Crystal, Space group, System, Theory, Remark, Rigid decohesion energy at an opening of 0.25 Å [J/m^2], Rigid decohesion energy at an opening of 0.45 Å [J/m^2], Rigid decohesion energy at an opening of 0.53 Å [J/m^2], Rigid decohesion energy at an opening of 0.65 Å [J/m^2], Rigid decohesion energy at an opening of 0.9 Å [J/m^2], Rigid decohesion energy at an opening of 1.4 Å [J/m^2]
TaN, P-6m2, "cleavage through a sheet of Mn on Ta sites in the (10-10) plane, WC-type structure, 2.95 Mn per nm² or 1 per 4 primitive cells of the plane, neutral cell, cut between atomic planes 1.70 Å apart, with N outermost on one side and Ta on the other", r²SCAN, r2SCAN probably overstates the clean faces' magnetism, 0.583, 1.505, 1.908, 2.511, 3.647, 4.992